Simulation summary

formula & space group & functional & bulk modulus [GPa] & lab value \\
\hline
niobium dioxide & No. 205 & LDA & 287 & NbO2 (tetragonal, I41/a): bulk modulus 234.55 GPa (298 K, isothermal, Hill average from single-crystal constants, ultrasonic pulse) \\
RbYCr2O6 & No. 123 & PET-OMat-S (machine-learned potential) & 150 & - \\